Calculated properties

Task: estimate the r²SCAN result for PtGaO4 (space group I41md).
Answer: energy of formation -1.14 eV/atom

Q: What does Boltzmann equation in r2SCAN give for CsGaP (space group Immm) (remark: without scattering by electrons)?
A: The ratio of the best direction's lattice thermal conductivity to the worst's at 300 K by the Boltzmann equation in r2SCAN is 5.06, the lattice thermal conductivity in its worst direction at 300 K by the Boltzmann equation in r2SCAN is 0.61 W/(m K) and the mean lattice thermal conductivity in r2SCAN at 300 K is 1.6 W/(m K).

Task: estimate the r²SCAN result for CaMg3(CO3)4 (space group R-3).
Answer: static permittivity 7.1

Q: What does r²SCAN give for Na4GaAl2Si3O12I(111) surface (space group Cc) (remark: perhaps lowered by a distortion)?
A: The surface energy is 1.10 J/m2.